Computed values

When Zn substituting for Al (10-fold site) in LaMn4Al8 (C2/m) (1 in 16) is calculated with DFT (PBEsol) (remark: not the ground state), the ΔE_sub is 0.54 eV.
We ran DFT (r2SCAN) on a substitutional chlorine impurity at the selenium site (ClSe) (next to 3 K, 2 Sr and 1 Th) in monoclinic potassium strontium thorium selenide (K₂SrThSe₄) (P2/m, monoclinic) (on 1 of 16 sublattice sites) (remark: doubtful: the moment doesn't fit the electron count, so bands are partly filled on this k-mesh) and found that its calculated widest band gap in the vicinity of the Fermi level is 2.430 eV and its calculated energy gap between occupied and unoccupied states is 0.000 eV.
When a substitutional tungsten impurity at the titanium site (WTi) in LN-type zinc metatitanate (on 1 of 8 sublattice sites) is calculated with DFT (PBEsol) (remark: doubtful: two programs disagree under PBEsol), the maximum site-projected spin moment is 0.833 μB.
We ran PET-OMat-S (machine-learned potential) on a substitutional lutetium impurity at the yttrium site (LuY) in rhombohedral yttrium gallium telluride (Y₂GaTe) (R3̄m, rhombohedral) (on 1 of 14 sublattice sites) and found that its ΔE_sub is 0.27 eV.